Calculated properties

Task: estimate the r2SCAN+rVV10 result for hexagonal VMoSe₂S₂ (#187).
Answer: magnetisation 0.10 T and spin polarisation at Fermi level -9 %

Q: What does r²SCAN give for monoclinic Fr₅OsO₆ (#12)?
A: The magnetisation is 0.041 T.

Task: estimate the r²SCAN result for orthorhombic Ti₂Ni₃Ir₃ (#47).
Answer: magnetisation 0.10 T and spin polarisation at Fermi level -16 %

Q: What does r2SCAN+rVV10 give for Rb3Ce2CrS6 (C2/m)?
A: The magnetisation is 0.18 T.

Q: What does r²SCAN give for tetragonal Mn₂Co₄Zn₂C (#139)?
A: The magnetisation is 1.28 T and the spin polarisation at Fermi level is -41 %.

Q: What does r²SCAN give for rhombohedral Co₃Se₈ (#148)?
A: The magnetisation is 0.058 T and the spin polarisation at Fermi level is 100 %.

Q: What does r²SCAN give for tetragonal Mg₃MnPd₁₂ (#123)?
A: The magnetisation is 0.25 T and the spin polarisation at Fermi level is -15 %.

Task: estimate the r2SCAN+U result for RbK2GdCr2O8 (C2).
Answer: magnetisation 0.45 T

Task: estimate the r²SCAN result for monoclinic KCeP₂S₆ (#14).
Answer: magnetisation 0.047 T

Q: What does r²SCAN give for monoclinic Ce₂EuSi₂S₈ (#9)?
A: The magnetisation is 0.33 T.

Q: What does r²SCAN give for monoclinic Y₅Si₄ (#14)?
A: The magnetisation is 0.023 T and the spin polarisation at Fermi level is 23 %.

Q: What does r²SCAN give for monoclinic Sr₂ScZrO₆ (#12)?
A: The magnetisation is 0.084 T and the spin polarisation at Fermi level is -100 %.